| Crystal | Space group | Case | Method | Result |
|---|---|---|---|---|
| TiTa2Mo4 intermetallic | C2/m | - | WC | mean density of states in a window of roughly ±0.2 eV centred on E_F 0.738 states/eV per atom |
| NbPt7 intermetallic | Fm-3m | - | r²SCAN | mean density of states in a window of roughly ±0.2 eV centred on E_F 0.892 states/eV per atom |
| MgLa3O | Pm-3m | - | GGA-PBEsol | mean density of states in a window of roughly ±0.2 eV centred on E_F 0.769 states/eV per atom; Voigt–Reuss–Hill shear modulus 34.33 GPa; Young's modulus (Voigt–Reuss–Hill average) 86.78 GPa; elastic constant C11 108.6 GPa; elastic constant C12 37.56 GPa; elastic constant C44 33.57 GPa |
| AgLa2O3H | Immm | - | r2SCAN+rVV10 | mean density of states in a window of roughly ±0.2 eV centred on E_F 0.103 states/eV per atom |
| FeIr2Co | Pmmn | -1% biaxial strain in the (001) plane | r²SCAN | mean density of states in a window of roughly ±0.2 eV centred on E_F 0.951 states/eV per atom; spin polarization near E_F 22.77 %; maximum site-projected spin moment 2.865 μB |
| VTa8 intermetallic | I4/mmm | on the lattice of VMo8 | r²SCAN | mean density of states in a window of roughly ±0.2 eV centred on E_F 1.139 states/eV per atom; Voigt–Reuss–Hill shear modulus 93.85 GPa; Young's modulus (Voigt–Reuss–Hill average) 256.3 GPa; elastic constant C11 438.7 GPa; elastic constant C12 259.4 GPa; elastic constant C13 256.1 GPa |
| Sc2SbSe | R-3m | -2.4% biaxial strain in the (11-20) plane | r²SCAN | mean density of states in a window of roughly ±0.2 eV centred on E_F 0.467 states/eV per atom; average electron speed at the Fermi level 5.087 10⁵ m/s; total energy per atom referenced to zero strain 13.04 meV/atom; average of the two in-plane principal stresses (tension taken as positive) -3.965 GPa |
| V3Mo3RhGa intermetallic | R3 | - | optB86b-vdW | mean density of states in a window of roughly ±0.2 eV centred on E_F 1.265 states/eV per atom |